Computed values

Crystal; Symmetry; Case; Functional; Remark; Result
zinc-blende InP; F-43m; Y on In's site, charge 0, atom: P with 3 In at 2.55 Å and 1 Y at 2.68 Å, 2.7 Å from the defect; r2SCAN ΔSCF; "such values missed their lab check, which had only other elements; one k-point can split like atoms by about 0.3 eV"; "P 2p core-level shift relative to the perfect crystal -0.33 eV; P 2p BE shift due to initial-state effects, relative to the perfect lattice -0.45 eV; final-state contribution to the P 2p core-level shift relative to the perfect crystal 0.12 eV"
Ga1 P1; -; Hg incorporated on the Ga sublattice (Hg_{Ga}), charge -1, atom: P with 3 Ga at 2.32 Å and 1 Hg at 2.49 Å, 2.5 Å from the defect; PBEsol ΔSCF on r2SCAN geometries; "such values missed their lab check, which had only other elements; one k-point can split like atoms by about 0.3 eV"; P 2p core-level shift relative to the perfect crystal -0.57 eV